First-principles data

ωB97X-D3(BJ) predicts that gaseous AlMe2(iPr)⁻ (doublet, anion of: isopropyldimethylaluminium) (remark: the ion is at best metastable) has a zero-point energy of 4.417 eV.
ωB97X-D3(BJ) gives gaseous IrCp(C2Me2)(CO) (name: (2-butyne)(carbonyl)(cyclopentadienyl)iridium) a zero-point energy of 4.924 eV.
ωB97X-D3(BJ) gives gaseous Rh(EtCp) (name: (ethylcyclopentadienyl)rhodium) a zero-point energy of 3.815 eV.
ωB97X-D3(BJ) gives gaseous Mo(CO)3(CNMe) (name: tricarbonyl(methyl isocyanide)molybdenum) a zero-point energy of 1.989 eV.
ωB97X-D3(BJ) gives gaseous CuH⁻ (doublet, anion of: copper monohydride) a zero-point energy of 0.092 eV and a harmonic wavenumber of 1488 cm-1.
ωB97X-D3(BJ) gives gaseous THF (name: tetrahydrofuran) a zero-point energy of 3.206 eV.
ωB97X-D3(BJ) predicts that gaseous WH2 (name: tungsten dihydride) has a zero-point energy of 0.282 eV.
ωB97X-D3(BJ) predicts that gaseous TiCl3(NEt2)⁻ (doublet, anion of: trichloro(diethylamido)titanium) has a zero-point energy of 3.874 eV.